compound & case & functional & remark & result \\
\hline
amorphous InGaZnO4 & O atom (neighbours Zn at 1.91 Å (which has 4 O), Zn at 2.06 Å (5 O), In at 2.09 Å (5 O), In at 2.28 Å (6 O)), defect-free, quenched sample 6, 1 eV broadening, energy scale calibrated to ZnO's measured peak & LAK with a full core hole on r2SCAN geometries & such values missed their lab check; a learned potential made the glass & O K-edge absorption onset at a cross section of 0.25 Mb 531.56 eV; normalized first moment of the O K-edge XAS spectrum over 528–548 eV 538.77 eV; X-ray absorption peak energy E$_p$ (O K edge, 1st of 4 peaks) 533.7 eV; position of the 2nd of 4 oxygen K-edge absorption peaks 536.5 eV; O K-edge photoabsorption peak location (no. 3 of 4) 538.3 eV; oxygen K-edge absorption peak energy (4th of 4 peaks) 544.5 eV \\
amorphous In-Ga oxide (In:Ga = 1:1) & O atom (neighbours Ga at 1.87 Å (which has 5 O), Ga at 1.89 Å (5 O), In at 2.07 Å (5 O); 3.64 Å from the defect) at an O vacancy (charge +2; the missing O was bonded to 3 In; nearest metals In at 1.9 Å, In at 2.3 Å, In at 2.4 Å, In at 3.1 Å and Ga at 3.2 Å), 1 eV broadening, energy scale calibrated to ZnO's measured peak & r2SCAN with a full core hole & such values missed their lab check; a learned potential made the glass & O K-edge absorption onset at a cross section of 0.25 Mb 532.04 eV; normalized first moment of the O K-edge XAS spectrum over 528–548 eV 539.00 eV; X-ray absorption peak energy E$_p$ (O K edge, 1st of 2 peaks) 534.2 eV; position of the 2nd of 2 oxygen K-edge absorption peaks 540.9 eV \\
amorphous In-Ga-Zn oxide (In:Ga:Zn = 3:1:1) & O atom (neighbours Ga at 1.99 Å (which has 5 O), In at 2.16 Å (5 O), Ga at 2.20 Å (5 O), In at 2.38 Å (6 O)), defect-free, quenched sample 2, 1 eV broadening, energy scale calibrated to ZnO's measured peak & r2SCAN with half a core hole & such values missed their lab check; a learned potential made the glass & O K-edge absorption onset at a cross section of 0.25 Mb 531.15 eV; normalized first moment of the O K-edge XAS spectrum over 528–548 eV 538.50 eV; X-ray absorption peak energy E$_p$ (O K edge, 1st of 4 peaks) 533.4 eV; position of the 2nd of 4 oxygen K-edge absorption peaks 539.1 eV; O K-edge photoabsorption peak location (no. 3 of 4) 544.5 eV; oxygen K-edge absorption peak energy (4th of 4 peaks) 546.7 eV \\
amorphous In-Ga-Zn oxide (In:Ga:Zn = 4:1:1) & O atom (neighbours Ga at 1.91 Å (which has 4 O), Zn at 2.04 Å (4 O), In at 2.14 Å (5 O), In at 2.21 Å (6 O); 3.8 Å from the defect) at an O vacancy (charge +2; the missing O was bonded to 2 In, 1 Ga and 1 Zn; nearest metals Ga at 2.3 Å, In at 2.3 Å, In at 2.5 Å, Zn at 2.7 Å and In at 3.6 Å), 1 eV broadening, energy scale calibrated to ZnO's measured peak & LAK with a full core hole on r2SCAN geometries & such values missed their lab check; a learned potential made the glass; includes a lasting rearrangement of the glass & O K-edge absorption onset at a cross section of 0.25 Mb 532.25 eV; normalized first moment of the O K-edge XAS spectrum over 528–548 eV 538.75 eV; X-ray absorption peak energy E$_p$ (O K edge, 1st of 3 peaks) 534.0 eV; position of the 2nd of 3 oxygen K-edge absorption peaks 540.3 eV; O K-edge photoabsorption peak location (no. 3 of 3) 545.0 eV \\
amorphous mixed oxide of indium, gallium and zinc in the atomic proportions 10:1:1 & O atom (neighbours In at 2.11 Å (which has 5 O), In at 2.19 Å (6 O), In at 2.24 Å (5 O), In at 2.33 Å (6 O)), quenched, defect-free, sample ID 1, 1 eV broadening applied, energy calibrant: measured ZnO peak & r2SCAN with half a core hole & such values missed their lab check; a learned potential made the glass & O K-edge absorption onset at a cross section of 0.25 Mb 531.19 eV; normalized first moment of the O K-edge XAS spectrum over 528–548 eV 538.22 eV; X-ray absorption peak energy E$_p$ (O K edge, 1st of 2 peaks) 533.7 eV; position of the 2nd of 2 oxygen K-edge absorption peaks 538.0 eV \\
amorphous mixed oxide of indium, gallium and zinc in the atomic proportions 1:1:4 & O atom (of a hydroxyl; neighbours Zn at 2.16 Å (which has 5 O), In at 2.20 Å (6 O), In at 2.26 Å (6 O); H at 0.977 Å; 0.98 Å from the defect) at interstitial H (charge +1; as a hydroxyl; nearest metals Zn at 2.5 Å, Zn at 2.5 Å, In at 2.6 Å, Zn at 2.7 Å and In at 2.7 Å), broadening of 1 eV, energy axis shifted so the ZnO peak matches experiment & r2SCAN with half a core hole & such values missed their lab check; a learned potential made the glass; includes a lasting rearrangement of the glass & O K-edge absorption onset at a cross section of 0.25 Mb 533.17 eV; normalized first moment of the O K-edge XAS spectrum over 528–548 eV 539.91 eV; X-ray absorption peak energy E$_p$ (O K edge, 1st of 4 peaks) 535.7 eV; position of the 2nd of 4 oxygen K-edge absorption peaks 537.1 eV; O K-edge photoabsorption peak location (no. 3 of 4) 539.2 eV; oxygen K-edge absorption peak energy (4th of 4 peaks) 541.5 eV \\
amorphous mixed oxide of indium, gallium and zinc in the atomic proportions 4:2:3 & O atom (neighbours Zn at 2.00 Å (which has 4 O), Zn at 2.04 Å (4 O), Zn at 2.05 Å (4 O), In at 2.11 Å (4 O)), quenched, defect-free, sample ID 4, 1 eV broadening applied, energy calibrant: measured ZnO peak & r2SCAN with half a core hole & such values missed their lab check; a learned potential made the glass & O K-edge absorption onset at a cross section of 0.25 Mb 531.37 eV; normalized first moment of the O K-edge XAS spectrum over 528–548 eV 538.51 eV; X-ray absorption peak energy E$_p$ (O K edge, 1st of 2 peaks) 532.6 eV; position of the 2nd of 2 oxygen K-edge absorption peaks 537.9 eV \\
amorphous In-Ga oxide (In:Ga = 3:1) & O atom (of those within 4 Å) whose 1s level changes most at an O vacancy (charge +2) & LAK with a full core hole on r2SCAN geometries & such values missed their lab check; a learned potential made the glass; some sites include a lasting rearrangement of the glass & arithmetic mean of the oxygen K-edge onsets of 16 sites (defined at 0.25 Mb, 1 eV spectral broadening, energy axis calibrated with the measured ZnO peak) 531.61 eV; minimum O K-edge absorption onset over 16 sites (cross-section threshold 0.25 Mb, 1 eV broadening, calibrated to the measured ZnO peak) 530.57 eV; O K-edge XAS leading-edge position at a cross section of 0.25 Mb, maximum over 16 absorbing sites, with 1 eV broadening and energies calibrated to the measured ZnO peak 532.39 eV; 1σ spread in the O K-edge onset energy across 16 sites 0.47 eV; O K-edge XANES onset at 0.25 Mb (mean of the 5 sites with 2 In and 1 Ga nearest neighbours, broadened by 1 eV, energy scale aligned to the measured ZnO peak) 531.71 eV; O K-edge XANES onset at 0.25 Mb (mean of the 4 sites with 3 In and 1 Ga nearest neighbours, broadened by 1 eV, energy scale aligned to the measured ZnO peak) 531.86 eV \\